First-principles data

## CuHfZr₄ in P4/mmm, No. 123
LDA+SOC results
average DOS within approximately ±0.2 eV of the Fermi level: 1.226 states/eV per atom

## As₂BaCa₈P₄ in P1, No. 1
r²SCAN results
harmonic average of the effective mass of holes over crystal directions: 0.715 m_e
G_Hill: 22.08 GPa
Hill-averaged Young's modulus: 56.31 GPa
frequency of the highest optical mode at Γ in the computed cell: 282.6 1/cm
mixing energy relative to BaCa₈As₆ and BaCa₈P₆ in the R3̄ structure: 1.457 meV atom⁻¹
VRH Poisson's ratio: 0.275

## GeSi₂ in P3̄m1, No. 164, +1% biaxial strain in the (0001) plane, other dimensions held
evGW@r2SCAN results
calculated E_g (direct): 1.834 eV

## ISeY in Pmmn, No. 59, -3% biaxial strain in the (001) plane
rVV10 results
strain energy per atom: 16.17 meV atom⁻¹
half-trace of the in-plane stress tensor (compression negative): -2.473 GPa